First-principles data

[hybrid DFT (HSE06)] C_O point defect close to the interface of amorphous SiO2 on amorphous InGaZnO4, 4.0 angstroms inside the InGaZnO4 (amorphous) from interface 1 (remark: one site in one model; the glass itself may hold the carrier; includes a wider rearrangement of the stack; an unsure charge correction; this method missed its lab check): ε(+6/+4) − E_VBM, a-InGaZnO4 = 2.61 eV